- a-InGaZnO (In:Ga:Zn = 1:4:1), O atom (neighbours Ga at 1.97 Å (which has 6 O), In at 2.12 Å (6 O), Ga at 2.16 Å (5 O), In at 2.16 Å (6 O)), no defects, quench #3, broadening = 1 eV, energy calibrated to expt. ZnO peak: r2SCAN with a full core hole (remark: such values missed their lab check; a learned potential made the glass) onset of the O K-edge absorption (where the cross-section reaches 0.25 Mb) 532.13 eV, centroid of the O K-edge absorption (over 528 to 548 eV) 538.62 eV, peak energy of the O K-edge absorption (1st of 2 peaks) 534.7 eV, peak energy of the O K-edge absorption (2nd of 2 peaks) 539.8 eV
- oxygen-vacancy–hydrogen complex near the interface of an amorphous HfO2 film on amorphous InGaZnO4, a-InGaZnO4 side of interface 1, d = 0.8 Å: r2SCAN (remark: one site in one model; the passivant doesn't stay bonded at the defect; this method missed its lab check) O-H bond length (charge state +3) 0.981 Å, harmonic O-H stretch wavenumber (charge state +3) 3424 cm-1, anharmonic O-H stretch wavenumber (charge state +3) 3150 cm-1, harmonic O-D stretch wavenumber (charge state +3) 2492 cm-1, anharmonic O-D stretch wavenumber (charge state +3) 2349 cm-1
- iridium replacing one host atom in the outermost plane of the titanium (0001) surface: rev-vdW-DF2 (remark: this method missed its lab check on pure metals; magnetic, but relaxed without spin) substitution energy (Ir taken from solid Ir, Ti returned to solid Ti) -1.65 eV, segregation energy (from the like site 4.5 Å deep, negative if this site is favored) -0.16 eV
- SiO2(101) (α-cristobalite, 4.9 single silanols/nm²), reaction O-ZrI3* + H2O → O-ZrI2(OH)* + HI (co-reactant's ligand exchange; following O-H* + ZrI4 → O-ZrI3* + HI; the grafted Zr is bonded to one O and one OH of the surface), simulation cell of area 1.63 nm²: r2SCAN+rVV10 (remark: not checked against measurements) reaction energy (from the separated reactants to the separated products) 0.13 eV, reaction energy (from the separated reactants to the adsorbed products, before desorption) -0.36 eV, desorption energy of the gaseous product 0.48 eV
- cubic Ir (Fm-3m, cubic), (111) cleavage through a layer of substitutional Mg on Ir sites, 3.91 Mg atoms/nm² (1 per 4 primitive surface cells), charge-neutral supercell, cleaved between atomic layers 2.22 Å apart: r2SCAN rigid separation energy (rigidly separated, far apart) 5.114 J/m²
- gaseous Mg(iPr-amd), name: (N,N'-diisopropylacetamidinato)magnesium: G0W0@ωB97X-D3(BJ)//ωB97X-D3(BJ) (remark: not checked against measurements) binding energy of occupied level 19 (counted from the highest, with levels of like energy grouped) 18.7 eV, binding energy of occupied level 20 (counted from the highest, with levels of like energy grouped) 20.1 eV, binding energy of occupied level 21 (counted from the highest, with levels of like energy grouped) 22.3 eV, binding energy of occupied level 22 (counted from the highest, with levels of like energy grouped) 23.3 eV, binding energy of occupied level 23 (counted from the highest, with levels of like energy grouped) 23.4 eV, binding energy of occupied level 24 (counted from the highest, with levels of like energy grouped) 24.9 eV
- the Mo adatom on Mo/Si-terminated C11b MoSi2(103), ideal cut: PBEsol (remark: the same calculation in r2SCAN missed its lab check on pure metals' adatoms; its lowest form is Mo on Si's site plus Si adatom; a lower path may exist; this ideal face wouldn't be stable in equilibrium; may not be converged with the cell's size) activation energy of diffusion, formation plus migration (across [010], stoichiometric crystal at 300 °C) 3.79 eV
- amorphous ternary oxide containing indium and gallium in a mole ratio of 2 to 1, O atom (of a hydroxyl; neighbours Ga at 1.94 Å (which has 5 O), In at 2.26 Å (4 O), In at 2.50 Å (6 O); H at 0.983 Å; 0.98 Å from the defect) at interstitial H (charge -1; as a hydroxyl; nearest metals Ga at 2.5 Å, In at 2.7 Å, In at 2.8 Å, In at 3.0 Å and In at 3.1 Å): r2SCAN ΔSCF (remark: a learned potential made the glass; it may ionize in a larger cell; metals trap two of the electrons, and in HSE06 such forms are almost never as stable as charge +1; includes a lasting rearrangement of the glass; without the cell's charged background, about 0.2 eV higher per unit of positive charge) core-level O 1s binding-energy shift (relative to its element's mean in the defect-free film) 0.80 eV
- Sb2Te3, Te primary knock-on atom (PKA), tetradymite, CN = 6 (Sb), 140-atom cell, T = 0 K, r2SCAN+rVV10 cell parameters, knock-on direction ≈3° off [11-20] and 45° off the line to a bonded neighbour, straight path missing the Te atom 4.3 Å ahead by 0.2 Å, E_PKA = 22.6 eV, single trajectory: r2SCAN molecular dynamics potential energy over the perfect crystal's (at 78.05 fs) 7.57 eV, potential energy over the perfect crystal's (at 116.8 fs) 11.15 eV, potential energy over the perfect crystal's (at 177.56 fs) 13.83 eV, potential energy over the perfect crystal's (at 267.11 fs) 14.57 eV, potential energy over the perfect crystal's (at 394.61 fs) 12.94 eV, potential energy over the perfect crystal's (at 589.61 fs) 10.79 eV
- CH3 on Cl-precovered Mo(110) (8.9 Cl/nm²), A = 1.12 nm²: RPBE//rev-vdW-DF2 (remark: the same calculation in rev-vdW-DF2 missed its lab check on clean surfaces; the layer rearranges into a higher form than its reference, and a lower one may exist) adsorption energy (negative if bound) -0.15 eV, change in adsorption energy from the clean surface (positive if weaker) 1.89 eV
- otherwise clean InN(10-10) surface, reaction AlCl3(g) + NH2* → NH(AlCl2)* + HCl(g) (exchange with a surface group; the two bonds swap partners) at a surface In atom, H on an adjacent N, 1.61 nm² surface cell: r2SCAN+rVV10 (remark: other bonds change too; the surface rearranged as it relaxed) zero-point correction to the activation barrier (from an intermediate) -0.17 eV, zero-point correction to the transition-state energy (relative to the separated reactants) -0.11 eV, zero-point correction to the reaction energy (from the separated reactants to the separated products) -0.14 eV
- adsorbed SiHCl3 on Si-terminated TaSi2(10-12) carrying 6.5 pre-adsorbed I per nm², A = 1.53 nm²: optB88-vdW//rev-vdW-DF2 (remark: the same calculation in rev-vdW-DF2 missed its lab check on clean surfaces; the surface itself rearranges; an adsorbed state may be short-lived; the search may have missed a lower arrangement of the layer) adsorption energy (negative if bound) -0.46 eV, change in adsorption energy from the clean surface (positive if weaker) 0.05 eV
- loss of one H atom from adsorbed (CH3)3CNH2 to the Ru(0001) surface, leaving CH3C(CH2)(CH3)NH2* and H*, at a NH precoverage of 7.9 per nm², A = 1.02 nm²: harmonic transition-state theory on rev-vdW-DF2 (remark: this method missed its lab check on clean surfaces' barriers; any barrier to entering the layer is left out; may be too fast, as any rise to the separated fragments isn't counted) log10 of the reaction probability per collision from the gas (300 °C, if the layer doesn't block it) -4.9
- (10-10) surface of GaN with one NH2 group bound to each outermost gallium atom and one hydrogen atom to each outermost nitrogen atom, Hf atom (in C6H18HfN3; bonded to 3 N, and to 2 N of the surface) of the adsorbed product of the step N-H* + Hf(NMe2)4 → N-Hf(NMe2)3* + HNMe2, adsorbed at an areal density of 1.01/nm²: PBEsol ΔSCF on r2SCAN+rVV10 geometries (remark: its lab check passed, but had no case like this; its calibration, in a metal, may not carry over; the product may have lower forms; less sure for a transition metal in a compound) core-level Hf 4f7/2 binding energy (from the vacuum level of the adsorbate-free surface, calibrated to one measured line) 18.71 eV
- corundum (Al2O3), point defect Be_Al, total magnetic moment 1 μB for q = 0 and 0 μB for q = -1: r2SCAN (remark: such values missed their lab check) effective phonon energy (charge 0, along the 0/-1 configuration coordinate) 48 meV, relaxation energy (charge -1, from the geometry of charge 0) 1.15 eV, Huang Rhys factor (charge -1, from the geometry of charge 0) 16, effective phonon energy (charge -1, along the 0/-1 configuration coordinate) 63 meV, emission width at 0 K (electron capture at charge 0) 0.76 eV
- a single Bi adatom on Si(111), with one Cl on each top Si atom: rev-vdW-DF2 (remark: the same calculation in r2SCAN+rVV10 missed its lab check on metal adatoms; the adatom is metastable, as it's lower once it enters or rearranges the surface) adsorption energy from the free atom (negative if bound) -0.183 eV
- WOCl4* on CH3-precovered Si-terminated t-WSi2(112) (4.8 CH3 per nm²), A = 1.24 nm²: rev-vdW-DF2 (remark: includes a transfer of charge that depends on the cell, and is probably overstated) net Bader charge on the adsorbate -0.45 e, work function change on adsorption 1.31 eV, highest harmonic wavenumber of the adsorbate 982 cm-1
- rutile GeO2 (P42/mnm), Si on Ge's site next to a vacancy of O, charge +1, spin 1/2, about C2v symmetry, nucleus: Si with 5 O at 1.67 to 1.76 Å, part of the defect, 3.76 Å from the atom with the most spin: HSE06 (remark: this charge is never the stable one; the isotropic part lacks core polarization) isotropic ²⁹Si hyperfine coupling a -3.42 MHz, axial ²⁹Si hyperfine coupling b (A∥ = a + 2b) -1.03 MHz
- the aqueous equilibrium [Zr(HPO4)(H2PO4)(OH)(H2O)5] ⇌ [Zr(HPO4)2(OH)(H2O)2]⁻ + 3 H2O + H⁺, ligand, in any protonation state: phosphate: PBE0-D3(BJ)/SMD//B3LYP-D4 with 12 explicit outer waters (remark: the same calculation in ωB97M-V/SMD missed its lab check; the method's mean absolute error on like measurements is 2.2 log units) pKa at 25 °C -0.2
- MgZnSe2 (P-4m2), In on Zn's site, an ordered alloy: HSE06 (remark: a lower state may be missing; a further charge may be stable; this method missed its lab check) highest stable charge 1 e, lowest stable charge 0.00 e
- CH3C(CH3)NCH on the Al-terminated (100) surface of NiAl: rev-vdW-DF2 net Bader charge on the adsorbate -1.54 e, work function change on adsorption (one adsorbate per 1.0 nm²) -0.91 eV, highest harmonic wavenumber of the adsorbate 3030 cm-1
- polar orthorhombic (Pca21) HfO2 with Ca on 3.12% of the cation sites, compensating vacancies on 1.56% of the O sites and uncompensated vacancies on 3.12% of the O sites, stress-free, one quasi-random Hf31CaO61 cell, uniform polarization reversal through the tetragonal structure: PBEsol (remark: not checked against measurements) energy of the reversed state relative to the start, with the dopants left in place 26.1 meV per formula unit, spontaneous polarization (half the charge switched along c) 49.6 μC/cm²
- splitting of surface-bound SiBrCH3 into surface-bound CH3 and SiBr on the Si-terminated (210) face of HfSi (b shortest, a longest): rev-vdW-DF2 (remark: not checked against measurements) reaction energy (each species adsorbed separately) 0.74 eV
- β-CSi, C_Si–P_Si center, 3C polytype, charge +1, Cs symmetry, local vibrational mode: the highest of 6, mostly of atoms other than the defect's C and P, in a phonon gap: HSE06 at r2SCAN's lattice (remark: its lab check passed, but had no case like this) harmonic wavenumber 724 cm-1
- bare WC(0001), ending in W, ordered monolayer of the carboxylic acid C7H6O2 (R-COOH → RCOO* + ½ H2, R = phenyl): r2SCAN+rVV10 on rev-vdW-DF2 geometries (remark: this kind of calculation missed its lab check; at one density or more, a carboxylate has bent over, and binds through its carbon too; at one density or more, a ring has leant over, and binds through its carbons) packing density with the lowest energy per molecule (out of 3.42, 3.9 and 4.55) 3.90 molecules/nm²
- gas-phase protolysis TiHCpCl2 + H2 → TiH2CpCl + HCl: ωB97M-V//ωB97X-D3(BJ) (remark: this method missed its lab check on activation energies; the saddle lies below the separated products) activation enthalpy at 298 K (from separated reactants, singlet path) 161.9 kJ/mol
- niobium nitride Nb4N3 (I4/mmm), Au replacing N, most stable of the symmetry-inequivalent sites: PBEsol on r2SCAN geometries (remark: not checked against measurements) solution energy (against bulk Au and N2) 8.13 eV
- a-InGaZnO (In:Ga:Zn = 3:1:2), O atom (bonded to 2 In and 1 Zn; 2.65 Å from the defect) at an O vacancy (charge +2; the missing O was bonded to 1 In, 1 Ga and 1 Zn; nearest metals Zn at 1.8 Å, Ga at 2.0 Å, In at 2.6 Å, In at 3.3 Å and In at 3.4 Å): r2SCAN (remark: such values missed their lab check; a learned potential made the glass; the structure isn't a minimum in HSE06) quadrupole coupling C_Q of ¹⁷O 4.73 MHz, field-gradient asymmetry η 0.43
- the reaction HCl* + O* → OH* + Cl* on Si-terminated ZrSi2(021) (axes c < a < b): optB88-vdW//rev-vdW-DF2 (remark: the same calculation in rev-vdW-DF2 missed its lab check) activation barrier from the separately adsorbed reactants 0.03 eV
- bare monoclinic HfO2(-111), F atom (in F4W; bonded to W, and to Hf of the surface; F-W 2.25 Å, F-surface Hf 2.06 Å) of the adsorbed product of the step WF5* → WF4* + F* (earlier: WF6 dissociates at its bond to F), coverage 0.76 per nm²: r2SCAN on r2SCAN+rVV10 geometries (remark: the product may have lower forms) Bader charge of F (ground state) -0.76 e, Bader charge of F (with the core hole, counting its charge) -0.02 e, adsorbate's gain of Bader electrons with the core hole (which overstates the charge transfer) 0.31
- beta-Ga2O3, V_Ga–H_i center, Ga sublattice position coordinated by 4 O atoms, mean separation 1.84 Å, total spin magnetization 1 μB (charge state -1), 0 μB (charge state -2), metastable state of the -2 defect: DD-r2SCAN (remark: such values missed their lab check) relaxation energy (charge -1, from the geometry of charge -2) 1.34 eV, Huang Rhys factor (charge -1, from the geometry of charge -2) 32, effective phonon energy (charge -1, along the -1/-2 configuration coordinate) 37 meV, relaxation energy (charge -2, from the geometry of charge -1) 1.38 eV, Huang Rhys factor (charge -2, from the geometry of charge -1) 30, effective phonon energy (charge -2, along the -1/-2 configuration coordinate) 41 meV
- O vacancy near the interface of Al2O3/SiO2 on Si(001), 1.4 Å inside the a-SiO2 layer, measured from interface 4 at the lower Si (001) face, site with 2 Si neighbours: HISS (remark: one site in one model; one charge is only metastable; the same calculation in HSE06 missed its lab check) transition level above valence band of Si (+1/0) -0.19 eV, transition level above valence band of Si (0/-1) 1.75 eV